{"formula": "hydroxyl-covered β-Ga₂O₃(010) surface bearing 5.8 terminal and 5.8 bridging OH groups nm⁻²", "case": "reaction O-H* + MgCp2 → O-Mg(C5H5)* + CpH (first ligand exchange), surface cell area 1.37 nm²", "xc": "r2SCAN+rVV10", "length of the new Mg-O bond in the product [Å]": 2.17}
{"formula": "cyclo[CH₂CH₂CHCHCH]* → CpH* + H* on Si-terminated NbSi₂(10-12)", "xc": "r2SCAN+rVV10//rev-vdW-DF2", "remark": "not checked against measurements", "reaction energy (each species adsorbed separately) [eV]": 0.05}
{"formula": "amorphous In-Ga-Zn-O (In:Ga:Zn = 10:1:1)", "case": "In atom (with a share of the trapped electrons; neighbours O at 2.03, 2.15, 2.16 and 2.29 Å; nearest metal In at 3.01 Å; 1.93 Å from the defect) at an O vacancy (charge 0; the missing O was bonded to 4 In; nearest metals In at 1.9 Å, In at 2.1 Å, In at 2.3 Å, In at 2.3 Å and In at 3.4 Å)", "xc": "HSE06 on r2SCAN geometries", "remark": "such values missed their lab check, which had only other elements; a learned potential made the glass", "quadrupole coupling C_Q of ¹¹⁵In [MHz]": -173, "field-gradient asymmetry η": 0.59}
{"formula": "bare W(110)", "case": "(cyclopentadienyl)tris(dimethylamido)zirconium adsorbed on a full inhibitor layer of aniline (bound by aniline → C6H6N* + ½ H2; 2.0 per nm²), less one molecule per cell,, 1.48 nm² cell", "xc": "rev-vdW-DF2//r2SCAN+rVV10", "remark": "not checked against measurements", "molecular adsorption energy (negative if bound) [eV]": -1.24}
{"formula": "rearranged form of bare β-Si3N4(0001), after replacing 2 N by 3 O at 0.7 places per nm²", "case": "reaction 2 N(surface) + 3 H2O(g) → 3 O(surface) + 2 NH3(g), 1.50 nm² cell", "xc": "HSE06//r2SCAN+rVV10", "remark": "not checked against measurements; its edge-sharing tetrahedra may be unusually reactive", "mean reaction energy (from zero up to this coverage) [eV]": -4.50}
{"formula": "wurtzite Al₀.₆₇Sc₀.₃₃N containing 8.33 at.% yttrium relative to total cations", "case": "ε = 0% (biaxial), (0001) film, Al₂₈Sc₁₆Y₄N₄₈ SQS supercell, collective wurtzite-to-wurtzite inversion via the layered-hexagonal geometry", "xc": "r2SCAN", "spontaneous polarization (half the charge switched along c) [μC/cm²]": 102.5}
{"formula": "gas-phase reaction SbMe2(SiH3) → SbMe2 + SiH3", "xc": "CCSD(T)//PBE0-D3(BJ)", "bond dissociation enthalpy at 298 K [kJ/mol]": 241.3}
{"formula": "α-cristobalite SiO₂(101) surface with 4.9 single silanol groups per nm²", "case": "band of the torsion of OH bonded to Hf (one mode per cell) at the reacting site before the step Hf-O-H* + HfCl4 → Hf-O-HfCl3* + HCl (earlier: HfCl4 binds at O-H and loses Cl as HCl, then H2O replaces the grafted group's Cl with OH, releasing HCl (three times)), 1.6 nm² supercell", "xc": "r2SCAN+rVV10", "remark": "such values missed their lab check in r2SCAN+rVV10; less sure, as it couples to atoms that were held", "harmonic wavenumber [cm-1]": 429, "harmonic wavenumber with D in place of H [cm-1]": 327}